DFT results

[rev-vdW-DF2] subsurface interstitial H under the Si-terminated CoSi2(111) surface, the most weakly bound atom of an adsorbed layer of 10.1 H atoms/nm² (5 per cell), with the others left on the surface, most stable site 2.58 to 5.16 Å deep: largest displacement of a host atom (in the cell, from all its H atoms together) = 0.27 Å, strain energy of the host lattice (in the cell, from all its H atoms together) = 0.77 eV
[rev-vdW-DF2] transition state for N diffusion into Al/Ir-terminated IrAl(110), 2.0 nitrogen atoms nm⁻², on the path linking the energetically preferred surface and subsurface (to 2.15 Å depth) positions: largest displacement of a host atom = 0.77 Å, strain energy of the host lattice = 1.33 eV
[rev-vdW-DF2] atomic hydrogen on Cu(111), least strongly bound atom of the H adlayer (9.9 nm⁻², 5 per cell), lowest-energy site, other adatoms remaining on the surface: largest displacement of a host atom (in the cell, from all its H atoms together) = 0.11 Å, strain energy of the host lattice (in the cell, from all its H atoms together) = 0.11 eV
[rev-vdW-DF2] transition state for diffusion of F into the stepped Mo(321) surface, 1.8 fluorine atoms nm⁻², on the path linking the energetically preferred surface and subsurface (to 2.15 Å depth) positions: largest displacement of a host atom = 0.73 Å, strain energy of the host lattice = 2.20 eV